DFT results

## Ne–Cs pair (neutral atoms, isolated), most stable electronic state found, E = 0 for the dissociated atoms
scalar-relativistic LDA results
remark: not checked against measurements; the basis may hold a barely bound electron too tightly
energy relative to the separated atoms at R = 0.35 Å: 2765.1 eV

## gas-phase reaction WO2(NEt2)2 → WO2(NEt2) + NEt2
PBE0-D3(BJ) results
remark: not checked against measurements
bond dissociation enthalpy at 298 K: 358.8 kJ mol⁻¹
entropy of reaction at 298 K and 1 bar: 211 J/(mol K)

## gaseous dimethoxydimethylsilane (SiMe2(OMe)2), Si atom (bonded to 2 O and 2 C), one molecule in free space
PBEsol ΔSCF on r2SCAN+rVV10 geometries results
Si 2p3/2 BE (vs. E_vac, one-point calibration to experiment): 106.76 eV
Si 2p3/2 core-level shift with respect to Si bound to 4 H atoms in gaseous SiH4: -0.34 eV

## cubic yttrium(III) oxide, As interstitial defect
G0W0 from r2SCAN + r2SCAN relaxation energies results
remark: a lower state may be missing; an unsure finite-size correction; the host's gap may be too narrow; not converged with the cell's size; not checked against measurements
(+5/+3) CTL above the VBM: 0.80 eV
(+3/+1) CTL above the VBM: 3.10 eV

## a regular Hf-O bond near the interface of amorphous HfO2 on amorphous SiO2, 2.1 Å into the amorphous HfO2 from interface 1, total charge 0, reaction: Hf-O + HF → Hf-F + H-O
RPBE results
remark: one path at one site in one model; not checked against measurements
activation energy of the forward reaction: 1.23 eV
barrier height for the reverse reaction: 0.01 eV
reaction energy: 1.22 eV

## bare TiN(100) surface, reaction [C5H7O2]* + HfCl4 → Cl* + [C5H7O2]HfCl3* at a full inhibitor layer of acetylacetone (enol) (bound by Hacac → C5H7O2* + ½ H2; 3.4 per nm²), cell footprint 1.78 nm², gas pressure set to 10 Pa
transition-state theory on optB88-vdW//r2SCAN+rVV10 results
remark: not checked against measurements; an unconfirmed saddle; other bonds change too; the product can fall back, so it assumes a further step that takes 1 s; with estimated vibrations
log10(r_net / s⁻¹) per site at 150 °C, competing reactions neglected: -14.0
log10(r_net / s⁻¹) per site at 250 °C, competing reactions neglected: -13.9
log10(r_net / s⁻¹) per site at 350 °C, competing reactions neglected: -13.7

## reaction Si(CH3)(N(C(CH3)(NCH(CH3)2))(CH(CH3)2))* → iPr-amd* + SiCH3* on Cu(111), iPr-amd: N,N'-diisopropylacetamidinate
rev-vdW-DF2 results
silicon-nitrogen distance in the activated complex (bond being broken): 2.67 Å
imaginary frequency of the transition state (magnitude, rigid slab): 107 cm^-1
Q_ads^TS (Bader, net): -0.05 e
E_ZPE(TS) − E_ZPE(IS): -0.03 eV

## amorphous SiO2 surface at a coverage of 4.1 OH per nm², Si atom (in a molecule with no bond to the surface; bonded to 3 Cl and Si; one of 2 alike) of intact adsorbed Si2Cl6, coverage 0.69 × 10¹⁴ cm⁻²
HSE06 ΔSCF on r2SCAN+rVV10 geometries results
remark: not checked against measurements; one small patch, and a learned potential made the glass; the surface is metastable, as it has a lower form
Si 2p3/2 XPS chemical shift referenced to the Si atom bonded to Si and 3 Cl in the free Si2Cl6 molecule: -0.56 eV

## fluorine-doped silicate glass (SiOF) with 7 at% F (Si36F8O68 supercell), one Xe atom
transition-state theory on r2SCAN on r2SCAN+rVV10 geometries results
remark: not checked against measurements; the glass is a bond-switching model; uncertain by an order of magnitude or more; a real film may be far more permeable
log10 of the permeability coefficient in mol/(m·s·Pa) at infinite dilution and 25 °C, median over 5 simulation cells: -45.5
log10 of the permeability coefficient in mol/(m·s·Pa) at infinite dilution and 200 °C, median over 5 simulation cells: -34.0
log10 of the permeability coefficient in mol/(m·s·Pa) at infinite dilution and 400 °C, median over 5 simulation cells: -28.2
log10 of the permeability coefficient in mol/(m·s·Pa) at infinite dilution and 900 °C, median over 5 simulation cells: -22.2

## monoclinic HfO2 (space group P21/c), interstitial Mo, net spin 1 μB at charge +3 and 2 μB at charge +2, in a metastable form at charge +2
HSE06 results
remark: a lower electronic state was found; the host also self-traps holes; such values missed their lab check
emission linewidth at 0 K for hole capture by the +2 charge state: 0.43 eV

## amorphous In-Ga-Zn oxide (In:Ga:Zn = 1:3:6), O atom (neighbours Ga at 1.78 Å (which has 3 O), Ga at 1.79 Å (4 O), Zn at 2.25 Å (5 O); 2.64 Å from the defect) at an O vacancy (charge +1; the missing O was bonded to 1 Ga and 3 Zn; nearest metals Ga at 1.8 Å, Zn at 1.9 Å, Zn at 2.1 Å, Zn at 2.6 Å and Zn at 3.3 Å)
LAK on r2SCAN geometries results
remark: not checked against measurements; a learned potential made the glass; this form is never the stable one in HSE06
one-third of the trace of the ¹⁷O hyperfine tensor: -49.6 MHz
principal ¹⁷O HFCC (smallest in magnitude): -38.2 MHz
intermediate-magnitude ¹⁷O A-tensor principal component: -38.7 MHz
largest-magnitude ¹⁷O A-tensor principal component: -72.0 MHz

## gaseous RuCl2Br⁺, triplet, cation of: bromodichlororuthenium
r2SCAN-D4//ωB97X-D3(BJ) results
remark: a ground state's spin is unsure
ΔE_elec (quintet − triplet): 0.06 eV

## amorphous Si2N2O with surface coverages of 1.7 nm⁻² for NH2, 3.4 nm⁻² for OH and 3.4 nm⁻² for NH, reaction N-H* + Hf(NEtMe)4 → N-Hf(NEtMe)3* + HNEtMe (Hf(NEtMe)4 = tetrakis(ethylmethylamido)hafnium), cell footprint 1.18 nm², gas pressure set to 10 Pa
transition-state theory on optB88-vdW//r2SCAN+rVV10 results
remark: r2SCAN+rVV10 missed its lab check on sticking probabilities; crowded by its periodic images; its edge-sharing tetrahedra may be unusually reactive; one patch of a glass that a learned potential made; the slab has a lower form; with estimated vibrations
log10(k/s⁻¹) from the adsorbed state at 250 °C: 5.0

## a-Si3N4 with 4.3 NH2/nm² and 4.3 NH/nm², reaction N-H* + Mo(NMe2)4 → N-Mo(NMe2)3* + HNMe2 (Mo(NMe2)4 = tetrakis(dimethylamido)molybdenum) at a full inhibitor layer of acetic acid (bound by AcOH + NH2* → C2H3O2* + NH3; 4.3 per nm²), less one molecule per cell,, cell footprint 1.16 nm², gas pressure set to 10 Pa
transition-state theory on rev-vdW-DF2//r2SCAN+rVV10 results
remark: not checked against measurements; its edge-sharing tetrahedra may be unusually reactive; its electronic state is in doubt; one patch of a glass that a learned potential made; the slab has a lower form; with estimated vibrations
log10(r_net / s⁻¹) per site at 150 °C, competing reactions neglected: -18.2
log10(r_net / s⁻¹) per site at 250 °C, competing reactions neglected: -15.7
log10(r_net / s⁻¹) per site at 350 °C, competing reactions neglected: -14.0

## C2H3N dissolved in water, singlet; ligand, in any protonation state: acetonitrile
ωB97M-V/SMD//B3LYP-D4 with no outer waters results
HOMO energy: -11.780 eV
LUMO energy (may be a diffuse state): 1.219 eV
Gibbs energy of solvation in a continuum solvent: -17.9 kJ mol⁻¹
dipole moment: 5.35 D

## SiO2 layer on the (111) surface of silicon, Si atom (bonded to 3 O at 1.61 to 1.64 Å; 0.0 Å from the defect's centre; 4.8 Å into the amorphous SiO2 from the interface) at a Si dangling bond (backed by three O) (charge 0; spin moment 1 μB; 4.8 Å into the amorphous SiO2 from the interface) in a stack
HSE06 results
remark: one small model of the interface
Si IAO charge (ground state): 1.40 e

## gaseous ZrCp, name: (cyclopentadienyl)zirconium
ωB97M-V//ωB97X-D3(BJ) results
remark: not checked against measurements; a ground state's spin is unsure
IP_vert: 5.34 eV
adiabatic ionization potential: 5.34 eV

## unfunctionalized hexagonal La2O3(0001), reaction La(HCOO)* + HCOOH(g) → La(HCOO)2* + H* (on O) at a top La atom (originally bonded to 6 O), cell area 1.20 nm²
ωB97M-V//r2SCAN+rVV10 results
remark: not checked against measurements
reaction energy of ligand uptake: -2.31 eV

## dissociation of adsorbed Al(C2H5)F into Al(C2H5)* and F* on Al-terminated Al3Ta(110)
rev-vdW-DF2 results
remark: this method puts whole depositions too far uphill
ΔE_r (each adsorbed species calculated separately): 0.66 eV

## reaction CH3NC(CH2)NCH3* → CH3NC(CH2)NCH2* + H* on MnP-type RhSi(011)
non-spin-polarized r2SCAN+rVV10//rev-vdW-DF2 in VASP results
remark: the same calculation in rev-vdW-DF2 missed its lab check; these minima needn't be the lowest
E_a (forward, from the last local minimum before the TS): 1.018 eV
transition-state energy relative to the local minimum just after it on the reaction path: 0.179 eV

## low-density non-crystalline InGaZnO4 (mass density 5.53 g/cm³), O atom (neighbours Zn at 1.98 Å (which has 4 O), In at 2.11 Å (6 O), In at 2.13 Å (6 O), Zn at 2.19 Å (5 O)), no defects, quench #1, broadening = 1 eV, energy calibrated to expt. ZnO peak
LAK with a full core hole on r2SCAN geometries results
remark: not checked against measurements; a learned potential made the glass
O K-edge absorption cross section at the 1st of 2 peaks: 0.74 Mb
oxygen K-edge photoabsorption cross section at peak 2 of 2: 1.04 Mb

## Ti-doped Ru(0001)/bcc Ta(110) coincidence interface, interfacial solute density of one atom per 0.76 nm², 6:5 surface cells in coincidence at 19.5°, tantalum layer strained by 0.2% and -1.8%
RPBE results
remark: the same calculation in r2SCAN missed its lab check; an idealized interface, with no sites tried inside the Ta; the conductor would break within itself first
Rice-Wang strengthening energy per solute atom (positive = strengthening, negative = embrittling), solute remaining on the Ta surface: 1.67 eV

## HBr on clean Ru(0001), molecular adsorption, coverage 0.99 nm⁻²
r2SCAN+rVV10 results
remark: at best metastable, as a reacted form is lower in r2SCAN+rVV10
substrate deformation energy E_def,sub: 0.04 eV
deformation energy of the adsorbate: 0.01 eV
E_int between the deformed adsorbate and surface: -0.64 eV
nonlocal dispersion contribution to the adsorption energy: -0.23 eV
adsorption ΔZPE: 0.02 eV
largest harmonic wavenumber of the adsorbed species: 2407 cm^-1

## wurtzite gallium(III) nitride, substitutional La on the Ga site
G0W0 from r2SCAN + r2SCAN relaxation energies results
remark: less sure for a partly filled d or f shell; the host's gap may be too narrow; not converged with the cell's size; not checked against measurements
(+1/0) CTL above the VBM: 0.15 eV